| Formula | Symmetry | Case | Method | Remark | Result |
|---|---|---|---|---|---|
| Sc₆Ag₅Sn | - | (001) slab, approximately 7 Å thick, {110} in cubic notation | DFT-r2SCAN | - | near-Fermi-level density of states (DOS, window half-width ≈ 0.2 eV) 0.956 states/eV per atom |
| CrNi₄(110) surface | I4/m, no. 87 | 7.8 Å thick layer | DFT-PBEsol | - | near-Fermi-level density of states (DOS, window half-width ≈ 0.2 eV) 1.614 states/eV per atom |
| USiSe(100) surface | I4/mmm, no. 139 | 3.9 Å thick layer | DFT-PBEsol | - | near-Fermi-level density of states (DOS, window half-width ≈ 0.2 eV) 2.295 states/eV per atom; spin polarisation of the electronic states near the Fermi level 82.80 %; maximum local spin moment 1.732 μ_B |
| SrNi₂Si₂(101) surface | I4/mmm, no. 139 | 7.5 Å thick layer | DFT-r2SCAN | - | near-Fermi-level density of states (DOS, window half-width ≈ 0.2 eV) 0.490 states/eV per atom |
| GaGe₂Bi(110) surface | I4̄2d, no. 122 | 6.4 Å thick layer | r2SCAN+SOC | doubtful | near-Fermi-level density of states (DOS, window half-width ≈ 0.2 eV) 0.393 states/eV per atom |
| Ag₆Al(112̄0) surface | R3̄, no. 148 | 3.8 Å thick layer | DFT-HSE06 | doubtful | near-Fermi-level density of states (DOS, window half-width ≈ 0.2 eV) 0.255 states/eV per atom |
| Mg₃Y₃CuZn₂ | P6̄2m, no. 189 | - | DFT-r2SCAN | - | near-Fermi-level density of states (DOS, window half-width ≈ 0.2 eV) 0.767 states/eV per atom |
| Sc₃Te₄(110) surface | C2/m, no. 12 | 7.8 Å thick layer | DFT (LDA) | - | near-Fermi-level density of states (DOS, window half-width ≈ 0.2 eV) 0.688 states/eV per atom |